{"formula": "SiF3* dissociation to SiF2* + F* at the (110) surface of molybdenum", "xc": "rev-vdW-DF2", "remark": "not checked against measurements", "reaction energy (each species adsorbed separately) [eV]": 0.26}
{"formula": "the reaction TiCpCl3* → TiCpCl2* + Cl* on Si-terminated C49-TiSi2(021) (axes a < c < b)", "xc": "r2SCAN+rVV10//rev-vdW-DF2", "remark": "this method puts whole depositions too far uphill; the surface itself rearranges", "reaction energy (each species adsorbed separately) [eV]": -1.85}
{"formula": "fluorine-passivated Si0.5Ge0.5(100)-2×1 surface with a single F bonded to every dimer atom", "case": "etch step (*Ge)2(*GeF)SiF + H(g) → (*Ge)(*GeF)SiHF + *Ge• (H• breaking the Si-Ge back bond, from the Si side), at a site with one Si that starts bonded to F at 1.59, Ge at 2.38, Ge at 2.38 and Ge at 2.46 Å, whose 2.38 Å bond breaks, 1.22 nm² cell", "xc": "RPBE//r2SCAN+rVV10", "remark": "not checked against measurements; one random arrangement of the alloy", "reaction energy (from the separated reactants to the product) [eV]": -1.25, "reaction energy (from the separated reactants to the product, at the best site found) [eV]": -1.32}
{"formula": "*CHOH → *COH + *H on the Al/Sc-terminated Al3Sc(111) facet", "xc": "RPBE//rev-vdW-DF2", "remark": "not checked against measurements", "reaction energy (each species adsorbed separately) [eV]": 0.63}